Calculated properties

| Crystal | System | Method | Remark | Result |
|---|---|---|---|---|
| gaseous FeS | name: iron monosulfide | G0W0@ωB97X-D3(BJ)//ωB97X-D3(BJ) | not checked against measurements | BE of occupied level 1 (levels counted from the highest, degeneracies grouped) 8.3 eV; BE of occupied level 2 (levels counted from the highest, degeneracies grouped) 8.5 eV; BE of occupied level 3 (levels counted from the highest, degeneracies grouped) 8.6 eV; BE of occupied level 4 (levels counted from the highest, degeneracies grouped) 9.4 eV; BE of occupied level 5 (levels counted from the highest, degeneracies grouped) 9.9 eV; BE of occupied level 6 (levels counted from the highest, degeneracies grouped) 10.9 eV |
| gaseous FeBr(CO)2 | name: bromodicarbonyliron | G0W0@ωB97X-D3(BJ)//ωB97X-D3(BJ) | not checked against measurements; a ground state's spin is unsure | BE of occupied level 1 (levels counted from the highest, degeneracies grouped) 7.9 eV; BE of occupied level 2 (levels counted from the highest, degeneracies grouped) 8.3 eV; BE of occupied level 3 (levels counted from the highest, degeneracies grouped) 9.0 eV; BE of occupied level 4 (levels counted from the highest, degeneracies grouped) 9.6 eV; BE of occupied level 5 (levels counted from the highest, degeneracies grouped) 9.6 eV; BE of occupied level 6 (levels counted from the highest, degeneracies grouped) 9.8 eV |
| gaseous SbH(NHMe)2 | name: hydridobis(methylamido)antimony | G0W0@ωB97X-D3(BJ)//ωB97X-D3(BJ) | - | BE of occupied level 1 (levels counted from the highest, degeneracies grouped) 8.5 eV |
| gaseous CoCp(NCMe) | name: (acetonitrile)(cyclopentadienyl)cobalt | G0W0@ωB97X-D3(BJ)//ωB97X-D3(BJ) | not checked against measurements; a ground state's spin is unsure | BE of occupied level 1 (levels counted from the highest, degeneracies grouped) 7.2 eV; BE of occupied level 2 (levels counted from the highest, degeneracies grouped) 7.6 eV; BE of occupied level 3 (levels counted from the highest, degeneracies grouped) 8.0 eV; BE of occupied level 4 (levels counted from the highest, degeneracies grouped) 8.1 eV; BE of occupied level 5 (levels counted from the highest, degeneracies grouped) 8.3 eV; BE of occupied level 6 (levels counted from the highest, degeneracies grouped) 8.8 eV |
| gaseous CHFBr2 | name: dibromofluoromethane | G0W0@ωB97X-D3(BJ)//ωB97X-D3(BJ) | - | BE of occupied level 1 (levels counted from the highest, degeneracies grouped) 10.8 eV; BE of occupied level 2 (levels counted from the highest, degeneracies grouped) 11.3 eV; BE of occupied level 3 (levels counted from the highest, degeneracies grouped) 11.9 eV; BE of occupied level 4 (levels counted from the highest, degeneracies grouped) 13.5 eV; BE of occupied level 5 (levels counted from the highest, degeneracies grouped) 14.3 eV; BE of occupied level 6 (levels counted from the highest, degeneracies grouped) 17.4 eV |
| gaseous GeH2Et | name: ethyldihydridogermanium | G0W0@ωB97X-D3(BJ)//ωB97X-D3(BJ) | not checked against measurements | BE of occupied level 1 (levels counted from the highest, degeneracies grouped) 8.2 eV; BE of occupied level 2 (levels counted from the highest, degeneracies grouped) 10.7 eV; BE of occupied level 3 (levels counted from the highest, degeneracies grouped) 11.0 eV; BE of occupied level 4 (levels counted from the highest, degeneracies grouped) 11.8 eV; BE of occupied level 5 (levels counted from the highest, degeneracies grouped) 12.0 eV; BE of occupied level 6 (levels counted from the highest, degeneracies grouped) 13.0 eV |
| gaseous RuF2 | name: ruthenium difluoride | G0W0@ωB97X-D3(BJ)//ωB97X-D3(BJ) | not checked against measurements | BE of occupied level 1 (levels counted from the highest, degeneracies grouped) 10.4 eV; BE of occupied level 2 (levels counted from the highest, degeneracies grouped) 10.5 eV; BE of occupied level 3 (levels counted from the highest, degeneracies grouped) 11.5 eV; BE of occupied level 4 (levels counted from the highest, degeneracies grouped) 12.5 eV; BE of occupied level 5 (levels counted from the highest, degeneracies grouped) 13.4 eV; BE of occupied level 6 (levels counted from the highest, degeneracies grouped) 13.7 eV |
| gaseous Ni(CO)(PMe3) | name: carbonyl(trimethylphosphine)nickel | G0W0@ωB97X-D3(BJ)//ωB97X-D3(BJ) | not checked against measurements | BE of occupied level 1 (levels counted from the highest, degeneracies grouped) 6.1 eV; BE of occupied level 2 (levels counted from the highest, degeneracies grouped) 6.3 eV; BE of occupied level 3 (levels counted from the highest, degeneracies grouped) 6.8 eV; BE of occupied level 4 (levels counted from the highest, degeneracies grouped) 10.1 eV; BE of occupied level 5 (levels counted from the highest, degeneracies grouped) 12.4 eV; BE of occupied level 6 (levels counted from the highest, degeneracies grouped) 14.2 eV |
| gaseous Si2H3 | name: disilenyl radical | G0W0@ωB97X-D3(BJ)//ωB97X-D3(BJ) | not checked against measurements | BE of occupied level 1 (levels counted from the highest, degeneracies grouped) 8.6 eV; BE of occupied level 2 (levels counted from the highest, degeneracies grouped) 8.9 eV; BE of occupied level 3 (levels counted from the highest, degeneracies grouped) 9.1 eV; BE of occupied level 4 (levels counted from the highest, degeneracies grouped) 10.9 eV; BE of occupied level 5 (levels counted from the highest, degeneracies grouped) 11.1 eV; BE of occupied level 6 (levels counted from the highest, degeneracies grouped) 13.0 eV |
| gaseous ZnMe(OSiH3) | name: methyl(siloxo)zinc | G0W0@ωB97X-D3(BJ)//ωB97X-D3(BJ) | - | BE of occupied level 1 (levels counted from the highest, degeneracies grouped) 10.8 eV |
| gaseous Cr(C2H4)(CO)5 | name: pentacarbonyl(ethylene)chromium | G0W0@ωB97X-D3(BJ)//ωB97X-D3(BJ) | not checked against measurements | BE of occupied level 1 (levels counted from the highest, degeneracies grouped) 7.7 eV; BE of occupied level 2 (levels counted from the highest, degeneracies grouped) 8.0 eV; BE of occupied level 3 (levels counted from the highest, degeneracies grouped) 11.1 eV; BE of occupied level 4 (levels counted from the highest, degeneracies grouped) 13.6 eV; BE of occupied level 5 (levels counted from the highest, degeneracies grouped) 13.8 eV; BE of occupied level 6 (levels counted from the highest, degeneracies grouped) 14.0 eV |
| gaseous AlH(NMe2) | name: (dimethylamido)hydridoaluminium | G0W0@ωB97X-D3(BJ)//ωB97X-D3(BJ) | not checked against measurements | BE of occupied level 1 (levels counted from the highest, degeneracies grouped) 7.9 eV; BE of occupied level 2 (levels counted from the highest, degeneracies grouped) 8.8 eV; BE of occupied level 3 (levels counted from the highest, degeneracies grouped) 11.3 eV; BE of occupied level 4 (levels counted from the highest, degeneracies grouped) 11.7 eV; BE of occupied level 5 (levels counted from the highest, degeneracies grouped) 12.9 eV; BE of occupied level 6 (levels counted from the highest, degeneracies grouped) 13.1 eV |